DFT results

Ba₂GdO₄ (space group I4/mmm, #139)
functional: r2SCAN
volume: 19 A^3/atom

Sc₂PdAl (space group Fm3̄m, #225), (311)-oriented surface
functional: r2SCAN
remark: perhaps lowered by a distortion
surface energy per unit area: 1.5 J/m2

TiV2Mo (space group Immm)
functional: r2SCAN
crystallographic density D_x: 6.90 g cm⁻³
ΔE vs. competing phases: 36 meV per atom
cohesive energy: 4.96 eV atom⁻¹
N(E_F): 1.11 per eV per atom

YAgBi₂ (space group P4/nmm, #129), (001)-oriented surface
functional: r²SCAN+rVV10
work function: 4.5 eV